Simulation summary

Within DFT (PBEsol), the solute Al on the (111) surface of Cu in Fm-3m (unreconstructed, with the A step (close-packed, with a square microfacet), on the vicinal (557) surface with terraces 12.4 Å wide, one Al per 7.6 Å of step, with Al attached to the step as an adatom) is found to have a vertical distance above the unrelaxed step edge of -0.13 Å, a lateral offset from the unrelaxed step edge toward the lower terrace of 2.08 Å and a shortest Al-Cu interatomic distance of 2.44 Å.
Within ωB97M-V//r2SCAN+rVV10, N₂O on the wurtzite ZnO(10-10) facet, hydroxylated with 3.0 terminal and 3.0 bridging OH per nm² and carrying 3.0 H₂O per nm² (0.75 intact molecules per nm²) (remark: not checked against measurements) is found to have an adsorption energy (negative if bound) of -0.33 eV.
Within hybrid DFT (HSE06), a Zr_Al center in Al₇BN₈ in Cm (atomically ordered alloy, substitution at the 4b Wyckoff site, 4 neighbouring N atoms, average site–N distance 1.90 Å) is found to have a shortest Zr–N bond length, q = +1 of 2.00 Å, a displacement of Zr from the lattice site in charge state +1 of 0.10 Å, a shortest Zr–N bond length, q = 0 of 2.05 Å, a displacement of Zr from the lattice site in charge state 0 of 0.13 Å, a shortest Zr–N bond length, q = -1 of 2.08 Å and a displacement of Zr from the lattice site in charge state -1 of 0.16 Å.
the gas-phase reaction MoO2HCl → MoO2 + HCl was studied in r2SCAN-D4//PBE0-D3(BJ) (remark: not checked against measurements; the saddle lies below the separated products; the products need a change of spin), where its ΔH‡_298K for a single step equals 263.8 kJ mol⁻¹.
Within RPBE//r2SCAN+rVV10, the reaction Mg* + 2 Cl* + 2 Hacac(g) → Mg vacancy + Mg(acac)2(g) + 2 HCl(g) at a top Mg atom (originally bonded to 5 Cl) on (10-14) MgCl₂ surface (in-plane supercell area: 1.56 nm2) (remark: r2SCAN+rVV10 missed its lab check on which materials etch) is found to have an overall reaction energy, normalised to the number of atoms removed of 1.12 eV.
an m-HfO₂ (-101) slab in vacuum (P21/c, 8 cation layers) (4 H₂O(ads) per side per cell, cell area 35 Å²) was studied in r2SCAN+rVV10 (remark: not checked against measurements), where its average QTAIM charge of surface H₂O without cation coordination equals 0.00 e, its mean d(M–H₂O) for surface H₂O bonded to 1 cation equals 2.30 Å and its mean net Bader charge of H₂O attached to 1 cation at the surface equals 0.02 e.
Within HISS + transition-state theory with a kT/h prefactor, a Si dangling bond (backed by three Si, a centre of the Pb family) near the interface of SiO₂ layer on Si(110) (0.9 Å into the Si from interface 1, total charge 0, reaction: Si• + H2 → Si-H + H) (remark: one path at one site in one model; the released atom ends up bonded, not free; the same calculation in HSE06 missed its lab check) is found to have a decadic logarithm of the forward rate constant in 1/s, corrected for zero-point energy, at 125 °C of 2.5, a decadic logarithm of the forward rate constant in 1/s, corrected for zero-point energy, at 400 °C of 7.0, a log10 of the ZPE-corrected reverse rate constant in s⁻¹ at 125 °C of 4.6 and a log10 of the ZPE-corrected reverse rate constant in s⁻¹ at 400 °C of 8.2.
an O vacancy near the a-Al₂O₃/SnO(001) interface (1.1 Å into the amorphous Al2O3 from interface 1, total charge +1, reaction: H in the O vacancy → the vacancy + H on a nearby anion) was studied in HISS + transition-state theory with a kT/h prefactor (remark: one path at one site in one model; not checked against measurements), where its decadic logarithm of the forward rate constant in 1/s, corrected for zero-point energy, at 125 °C equals -15.0, its decadic logarithm of the forward rate constant in 1/s, corrected for zero-point energy, at 400 °C equals -3.4, its log10 of the ZPE-corrected reverse rate constant in s⁻¹ at 125 °C equals -6.6 and its log10 of the ZPE-corrected reverse rate constant in s⁻¹ at 400 °C equals 1.6.
the AlCu (111) surface in C2/m (outer planes as cut: Al2/Cu2/Al2/Cu at depths of 0.0/0.4/0.7/1.5 Å, axes: 12.1 × 4.1 × 6.9 Å) was studied in RPBE//rev-vdW-DF2 (remark: not checked against measurements), where its surface energy σ (at mid-range chemical potentials) equals 1.21 J m⁻².
one Cr atom on free-standing monolayer h-BN with a single B vacancy whose 3 rim atoms are replaced by O was studied in rev-vdW-DF2 on r2SCAN+rVV10 geometries (remark: not checked against measurements; assumes that the spin changes freely), where its permeation barrier across the sheet, referenced to the landing site equals 2.35 eV.
hexagonal AlN (layered, sheets fixed flat) with an average In cation-site occupancy of 25% and the dopants limited to every second layer perpendicular to c (Al₃₆In₁₂N₄₈ cell at its equilibrium lattice parameters) was studied in r2SCAN+rVV10 (remark: not checked against measurements), where its lattice constant a equals 3.406 Å and its c-axis length equals 4.410 Å.
the Sb + Sb system (two neutral atoms in free space) (state: lowest found, energy reference: free atoms) was studied in scalar-relativistic MP2 (remark: not checked against measurements), where its potential energy of interaction with the atoms 1.5 Å apart equals 35.17 eV, its potential energy of interaction with the atoms 1.6 Å apart equals 22.67 eV, its potential energy of interaction with the atoms 1.8 Å apart equals 8.099 eV, its potential energy of interaction with the atoms 2 Å apart equals 1.232 eV, its potential energy of interaction with the atoms 2.2 Å apart equals -1.725 eV and its potential energy of interaction with the atoms 2.4 Å apart equals -2.704 eV.